Simulation summary

orthorhombic Li<sub>3</sub>NaSi<sub>6</sub> (#62) / r²SCAN / rms displacement at 298 K (Si, a) 0.089 Å / rms displacement at 298 K (Si, b) 0.088 Å / rms displacement at 298 K (Si, c) 0.088 Å
rhombohedral HgK<sub>4</sub>P<sub>2</sub> (#166) / r2SCAN+rVV10 / rms displacement at 298 K (K, c) 0.191 Å / rms displacement at 298 K (K, perpendicular to c) 0.160 Å / rms displacement at 298 K (Hg, c) 0.128 Å / rms displacement at 298 K (Hg, perpendicular to c) 0.146 Å / rms displacement at 298 K (P, c) 0.129 Å / rms displacement at 298 K (P, perpendicular to c) 0.151 Å
tetragonal Bi<sub>4</sub>Ni<sub>4</sub>ZrHf<sub>2</sub> (#121) / r²SCAN / rms displacement at 298 K (Bi, c) 0.073 Å / rms displacement at 298 K (Bi, perpendicular to c) 0.074 Å
trigonal Zn<sub>2</sub>SrBaO<sub>2</sub>Te<sub>2</sub> (#156) / r²SCAN / rms displacement at 298 K (Ba, c) 0.109 Å / rms displacement at 298 K (Ba, perpendicular to c) 0.099 Å / rms displacement at 298 K (Sr, c) 0.106 Å / rms displacement at 298 K (Sr, perpendicular to c) 0.099 Å / rms displacement at 298 K (Zn, c) 0.103 Å / rms displacement at 298 K (Zn, perpendicular to c) 0.117 Å
CeVO3 (P21/c) / r2SCAN+U / rms displacement at 298 K (Ce, a) 0.068 Å / rms displacement at 298 K (Ce, b) 0.072 Å / rms displacement at 298 K (Ce, c) 0.070 Å / rms displacement at 298 K (V, a) 0.057 Å / rms displacement at 298 K (V, b) 0.057 Å / rms displacement at 298 K (V, c) 0.057 Å
Lu(OH)2Cl (P21/m) / r2SCAN+rVV10 / rms displacement at 298 K (H, a) 0.163 Å / rms displacement at 298 K (H, b) 0.181 Å / rms displacement at 298 K (H, c) 0.123 Å / rms displacement at 298 K (Cl, a) 0.111 Å / rms displacement at 298 K (Cl, b) 0.097 Å / rms displacement at 298 K (Cl, c) 0.094 Å
orthorhombic Zn<sub>3</sub>MgO<sub>4</sub> (#31) / r²SCAN / rms displacement at 298 K (Mg, a) 0.080 Å / rms displacement at 298 K (Mg, b) 0.081 Å / rms displacement at 298 K (Mg, c) 0.088 Å / rms displacement at 298 K (Zn, a) 0.084 Å / rms displacement at 298 K (Zn, b) 0.084 Å / rms displacement at 298 K (Zn, c) 0.089 Å
SrCaLaSbO6 (Pc) / r²SCAN / rms displacement at 298 K (O, a) 0.089 Å / rms displacement at 298 K (O, b) 0.089 Å / rms displacement at 298 K (O, c) 0.090 Å
SrAgSeF (P4/nmm) / r²SCAN / rms displacement at 298 K (F, c) 0.109 Å / rms displacement at 298 K (F, perpendicular to c) 0.102 Å
Ca2InVO6 (P21/c) / r²SCAN / rms displacement at 298 K (Ca, a) 0.088 Å / rms displacement at 298 K (Ca, b) 0.083 Å / rms displacement at 298 K (Ca, c) 0.092 Å / rms displacement at 298 K (In, a) 0.065 Å / rms displacement at 298 K (In, b) 0.062 Å / rms displacement at 298 K (In, c) 0.062 Å
Mg2CdZnSe4 (I-42m) / r2SCAN+rVV10 / rms displacement at 298 K (Se, c) 0.112 Å / rms displacement at 298 K (Se, perpendicular to c) 0.112 Å
NiSi2P3 (Imm2) / r²SCAN / rms displacement at 298 K (P, a) 0.077 Å / rms displacement at 298 K (P, b) 0.076 Å / rms displacement at 298 K (P, c) 0.078 Å
tetragonal SnAuCu (#139) / r²SCAN / rms displacement at 298 K (Cu, c) 0.106 Å / rms displacement at 298 K (Cu, perpendicular to c) 0.170 Å / rms displacement at 298 K (Au, c) 0.108 Å / rms displacement at 298 K (Au, perpendicular to c) 0.106 Å / rms displacement at 298 K (Sn, c) 0.104 Å / rms displacement at 298 K (Sn, perpendicular to c) 0.105 Å
trigonal Mg<sub>3</sub>Si<sub>2</sub>O<sub>9</sub>H<sub>4</sub> (#157) / r2SCAN+rVV10 / rms displacement at 298 K (O, c) 0.085 Å / rms displacement at 298 K (O, perpendicular to c) 0.086 Å
Lu3BiO3 (C2/m) / r²SCAN / rms displacement at 298 K (Lu, a) 0.077 Å / rms displacement at 298 K (Lu, b) 0.072 Å / rms displacement at 298 K (Lu, c) 0.090 Å / rms displacement at 298 K (Bi, a) 0.079 Å / rms displacement at 298 K (Bi, b) 0.077 Å / rms displacement at 298 K (Bi, c) 0.089 Å
monoclinic Ba<sub>2</sub>SiTe<sub>2</sub>S<sub>2</sub> (#11) / r2SCAN+rVV10 / rms displacement at 298 K (Te, a) 0.124 Å / rms displacement at 298 K (Te, b) 0.133 Å / rms displacement at 298 K (Te, c) 0.111 Å / rms displacement at 298 K (S, a) 0.121 Å / rms displacement at 298 K (S, b) 0.101 Å / rms displacement at 298 K (S, c) 0.121 Å
double perovskite IrMgSm<sub>2</sub>O<sub>6</sub> / r²SCAN / rms displacement at 298 K (Ir, a) 0.052 Å / rms displacement at 298 K (Ir, b) 0.050 Å / rms displacement at 298 K (Ir, c) 0.051 Å / rms displacement at 298 K (O, a) 0.078 Å / rms displacement at 298 K (O, b) 0.076 Å / rms displacement at 298 K (O, c) 0.078 Å
YCuZrS4 (Imma) / r²SCAN / rms displacement at 298 K (Y, a) 0.098 Å / rms displacement at 298 K (Y, b) 0.086 Å / rms displacement at 298 K (Y, c) 0.096 Å / rms displacement at 298 K (Cu, a) 0.106 Å / rms displacement at 298 K (Cu, b) 0.135 Å / rms displacement at 298 K (Cu, c) 0.114 Å
rhombohedral ErLiS<sub>2</sub> (#166) / r²SCAN / rms displacement at 298 K (Li, c) 0.166 Å / rms displacement at 298 K (Li, perpendicular to c) 0.196 Å / rms displacement at 298 K (Er, c) 0.100 Å / rms displacement at 298 K (Er, perpendicular to c) 0.078 Å / rms displacement at 298 K (S, c) 0.090 Å / rms displacement at 298 K (S, perpendicular to c) 0.087 Å
tetragonal WIn<sub>2</sub>O<sub>6</sub> (#136) / r²SCAN / rms displacement at 298 K (In, c) 0.058 Å / rms displacement at 298 K (In, perpendicular to c) 0.073 Å / rms displacement at 298 K (W, c) 0.053 Å / rms displacement at 298 K (W, perpendicular to c) 0.060 Å / rms displacement at 298 K (O, c) 0.073 Å / rms displacement at 298 K (O, perpendicular to c) 0.083 Å
CrB-type YSi / r²SCAN / rms displacement at 298 K (Y, a) 0.069 Å / rms displacement at 298 K (Y, b) 0.069 Å / rms displacement at 298 K (Y, c) 0.071 Å / rms displacement at 298 K (Si, a) 0.073 Å / rms displacement at 298 K (Si, b) 0.080 Å / rms displacement at 298 K (Si, c) 0.072 Å
monoclinic InB<sub>5</sub>O<sub>10</sub>H<sub>2</sub> (#5) / r²SCAN / rms displacement at 298 K (B, a) 0.063 Å / rms displacement at 298 K (B, b) 0.059 Å / rms displacement at 298 K (B, c) 0.062 Å / rms displacement at 298 K (O, a) 0.072 Å / rms displacement at 298 K (O, b) 0.063 Å / rms displacement at 298 K (O, c) 0.067 Å
monoclinic InPbBr<sub>3</sub> (#11) / r2SCAN+rVV10 / rms displacement at 298 K (Pb, a) 0.158 Å / rms displacement at 298 K (Pb, b) 0.136 Å / rms displacement at 298 K (Pb, c) 0.196 Å / rms displacement at 298 K (In, a) 0.207 Å / rms displacement at 298 K (In, b) 0.205 Å / rms displacement at 298 K (In, c) 0.245 Å
LaCo2Ge2 (I4/mmm) / r²SCAN / rms displacement at 298 K (La, c) 0.086 Å / rms displacement at 298 K (La, perpendicular to c) 0.072 Å / rms displacement at 298 K (Co, c) 0.081 Å / rms displacement at 298 K (Co, perpendicular to c) 0.076 Å / rms displacement at 298 K (Ge, c) 0.084 Å / rms displacement at 298 K (Ge, perpendicular to c) 0.072 Å
olivine-type SnCa<sub>2</sub>S<sub>4</sub> / r2SCAN+rVV10 / rms displacement at 298 K (S, a) 0.120 Å / rms displacement at 298 K (S, b) 0.120 Å / rms displacement at 298 K (S, c) 0.107 Å
monoclinic AuBi<sub>2</sub>GdO<sub>6</sub> (#10) / r²SCAN / rms displacement at 298 K (Gd, a) 0.080 Å / rms displacement at 298 K (Gd, b) 0.073 Å / rms displacement at 298 K (Gd, c) 0.080 Å / rms displacement at 298 K (Bi, a) 0.081 Å / rms displacement at 298 K (Bi, b) 0.080 Å / rms displacement at 298 K (Bi, c) 0.071 Å
fresnoite-type V<sub>3</sub>Rb<sub>2</sub>O<sub>8</sub> / r2SCAN+U / rms displacement at 298 K (Rb, c) 0.145 Å / rms displacement at 298 K (Rb, perpendicular to c) 0.186 Å / rms displacement at 298 K (V, c) 0.132 Å / rms displacement at 298 K (V, perpendicular to c) 0.088 Å / rms displacement at 298 K (O, c) 0.157 Å / rms displacement at 298 K (O, perpendicular to c) 0.138 Å
triclinic Y<sub>2</sub>GeO<sub>7</sub>C (#2) / r²SCAN / rms displacement at 298 K (C, a) 0.075 Å / rms displacement at 298 K (C, b) 0.075 Å / rms displacement at 298 K (C, c) 0.076 Å / rms displacement at 298 K (O, a) 0.085 Å / rms displacement at 298 K (O, b) 0.090 Å / rms displacement at 298 K (O, c) 0.091 Å
monoclinic GdLiP<sub>4</sub>O<sub>12</sub> (#15) / r²SCAN / rms displacement at 298 K (P, a) 0.073 Å / rms displacement at 298 K (P, b) 0.076 Å / rms displacement at 298 K (P, c) 0.080 Å / rms displacement at 298 K (O, a) 0.101 Å / rms displacement at 298 K (O, b) 0.099 Å / rms displacement at 298 K (O, c) 0.101 Å
monoclinic MoSeCl<sub>3</sub> (#15) / r2SCAN+U+rVV10 / rms displacement at 298 K (Cl, a) 0.143 Å / rms displacement at 298 K (Cl, b) 0.166 Å / rms displacement at 298 K (Cl, c) 0.132 Å
monoclinic RhNiY<sub>2</sub>O<sub>6</sub> (#14) / r2SCAN+U / rms displacement at 298 K (Rh, a) 0.056 Å / rms displacement at 298 K (Rh, b) 0.053 Å / rms displacement at 298 K (Rh, c) 0.056 Å / rms displacement at 298 K (O, a) 0.077 Å / rms displacement at 298 K (O, b) 0.075 Å / rms displacement at 298 K (O, c) 0.080 Å
orthorhombic AlLi<sub>3</sub>SiO<sub>5</sub> (#33) / r²SCAN / rms displacement at 298 K (Li, a) 0.101 Å / rms displacement at 298 K (Li, b) 0.100 Å / rms displacement at 298 K (Li, c) 0.107 Å / rms displacement at 298 K (Al, a) 0.064 Å / rms displacement at 298 K (Al, b) 0.068 Å / rms displacement at 298 K (Al, c) 0.067 Å